Calculated properties

Compound	Symmetry	Functional	Formation energy [eV per atom]
MgZrTiO5	Cmc21, no. 36	r2SCAN	-3.4